At the r2SCAN level, intermetallic TcOs₃ (No. 194) shows a calculated band-gap energy of 0.0 eV. At the HSE06 level, RbMnO₄ (rubidium permanganate) (No. 14) shows a calculated band-gap energy of 3.2 eV. At the HSE06 level, Na2CeO3 (C2/c) shows a calculated band-gap energy of 4.4 eV. At the r2SCAN level, Zr₃Ni₄Sb₄ (zirconium nickel antimonide) (No. 121) shows a calculated band-gap energy of 0.8 eV. At the r²SCAN+rVV10 level, SrMg₂P₂ (strontium magnesium phosphide) (No. 164) shows a calculated band-gap energy of 1.8 eV. At the HSE06 level, CaSn₄Te₅ (calcium tin telluride) (No. 166) shows a calculated band-gap energy of 0.6 eV. At the HSE06 level, Sb2(SO3)2(SO4) (C2/c) shows a calculated band-gap energy of 5.0 eV. Experimentally, LaGaO3 (Pnma) has a band gap of 4.4 eV (orthorhombic perovskite). At the HSE06 level, orthorhombic LaGaO3 (Pnma) shows a calculated band-gap energy of 5.4 eV. According to r2SCAN, intermetallic Fe₂Co₂Al₇ (No. 12) has a calculated band-gap energy of 0.0 eV. In the lab, NaTaO3 (orthorhombic, Pnma) shows a band gap of 4.1 eV (direct). According to HSE06, tetragonal sodium tantalate has a calculated band-gap energy of 3.8 eV. According to r2SCAN, Hf6CoGa2 (P-62m) has a calculated band-gap energy of 0.0 eV. Experiment gives CdGeP2 (I-42d) a band gap of 1.8 eV. According to HSE06, chalcopyrite CdGeP2 (I-42d) has a calculated band-gap energy of 1.7 eV.